Simulation summary

Within HSE06, a (0 0 1)-oriented Ga2Al surface in P4/mmm (6.1 Å film) is found to have a calculated energy band gap of 0.00 eV.
a (11-20)-oriented In3GaPSb3 surface in R3m (6.6 Å film) was studied in HSE06, where its calculated energy band gap equals 0.79 eV.